{"formula": "m-HfO₂(1̄11) with surface hydroxyls present as bridging OH (2.3 nm⁻²) and terminal OH (2.3 nm⁻²)", "case": "reaction O-H* + Ru(EtCp)2 → O-Ru(EtCp)* + EtCpH (Ru(EtCp)2 = bis(ethylcyclopentadienyl)ruthenium) at a full inhibitor layer of (dimethylamino)trimethylsilane (bound by SiMe3(NMe2) + H* → SiC3H9* + C2H7N; 3.1 per nm²), less one molecule per cell,, cell footprint 1.31 nm²", "xc": "r2SCAN+rVV10", "remark": "the reference layer relaxed to a lower form", "reacting H-C distance at the transition state [Å]": 1.10, "reacting Ru-O distance at the transition state [Å]": 2.67, "reacting O-H distance at the transition state [Å]": 2.23, "reacting Ru-C distance at the transition state, shortest of 5 [Å]": 2.15, "reacting ruthenium–carbon distance at the transition state, longest of 5 [Å]": 2.59}